Calculated properties

With r2SCAN meta-GGA, we obtain for an O atom (bonded to 3 In and 1 Zn; 2.67 Å from the defect) at an O vacancy holding one H (charge +1; as H on metal; the missing O was bonded to 1 In and 3 Zn; nearest metals Zn at 1.8 Å, In at 2.1 Å, Zn at 2.4 Å, Zn at 2.4 Å and In at 3.6 Å) in amorphous In-Ga-Zn oxide (In:Ga:Zn = 5:1:6) (remark: not checked against measurements; a learned potential made the glass; without the cell's charged background, about 0.2 eV higher per unit of positive charge; with the core hole its sign may differ) an O 1s binding energy shift in the initial-state approximation, relative to the O mean in the pristine film of 0.09 eV and a defect-induced initial-state shift in the O 1s binding energy of the same atom of 0.09 eV. With optB88-vdW//rev-vdW-DF2, we obtain for CH2NH adsorbed on Al-terminated γ-TiAl(110) (remark: the same calculation in rev-vdW-DF2 missed its lab check) an adsorption energy (negative values indicate binding) of -1.60 eV and a ΔE_f (vs. CH4(g), NH3(g), H2(g)) of 0.74 eV. Calculations on the etch step (*Ge)(*Si)SiCl2 → the surface without it + SiCl2(g) (SiCl2 leaving; once the site has reacted with 1 HCl) on Si0.5Ge0.5(100)-(2×1) surface, each dimer atom capped by one Cl (1.22 nm² slab cell) with HSE06-D3(BJ)//r²SCAN+rVV10 (remark: r2SCAN+rVV10 missed its lab check on desorption; includes the strain of a crowded layer; one random arrangement of the alloy) yield a reaction energy to the separated products of 3.16 eV. With r²SCAN on r²SCAN+rVV10 geometries, we obtain for the reaction Si-O + H2O → Si-OH + H-O of one molecule with one Si-O bond in amorphous CaMgSi2O6 (at one 1.61 Å bond picked for a low transition state, with the attacked Si bonded to 4 O, and the leaving O to 1 Si and 3 Ca at angles of 94°, 105° and 136° to the bond) (remark: barely checked against measurements; a learned potential made the glass; other bonds change too; probably about 0.2 eV too low, to judge by coupled cluster on molecules; the search is unsure in glasses with a metal; the highest of 2 saddles; includes the molecule's move from another atom, where it may react more easily; the attacked bond doesn't fully break) a barrier height from the molecule's lowest-energy configuration adjacent to the bond of 0.99 eV. With one-shot HSE06 on r²SCAN+rVV10 orbitals and geometries, we obtain for a free-standing (100) film of 6 cation layers cut from θ (C2/m) Al2O3 (indexed on a 11.8 × 2.9 × 5.6 Å cell, 2×1 cell, with 3 HF taken up on each face per 33 Å² cell) (remark: not checked against measurements; some molecules are loosely bound and turn easily; sensitive to the arrangement of H) a change in ionization potential relative to the bare film (from the bulk VBM, averaged over both surfaces) of 1.02 eV. Calculations on an ordered alloy with As on 1 of 8 Si sites in Si in Fd-3m (neutral Si7As cell of symmetry P-43m, in tension along [111], other stresses relaxed) with RPBE (remark: not checked against measurements; earlier instabilities weren't tested) yield an ideal tensile strength σ_ideal at the first Cauchy stress maximum of 12.6 GPa, an engineering strain corresponding to the ideal tensile strength of 20 % and a change in ideal tensile strength relative to the pure host of -31.3 %. With transition-state theory on optB88-vdW//r²SCAN+rVV10, we obtain for the reaction [C4H9O3P]H* + MoO2Cl2 → [C4H9O3P]MoOCl2(OH)* at a full inhibitor layer of butylphosphonic acid (bound by BuPO3H2 → PC4H10O3* + ½ H2; 5.4 per nm²), less one molecule per cell, on bare (110) face of tungsten (1.48 nm² supercell, gas pressure 10 Pa) (remark: not checked against measurements; from a constrained structure, not a true saddle; its electronic state is in doubt; the adsorbed precursor is ionized, so this holds only at about one per cell; the reference layer relaxed to a lower form; the top may be a constrained point on the way into the layer; with estimated vibrations) an Arrhenius activation energy at 400 °C, relative to the adsorbed state of 0.57 eV and a common logarithm of the forward reaction rate coefficient (per second, from the adsorbed state) at 400 °C of 7.9. With ωB97X-D3(BJ), we obtain for gaseous Cu(N2)⁻ (singlet, anion of: (dinitrogen)copper) a centre-to-ligand Cu–N distance of 4.945 angstrom.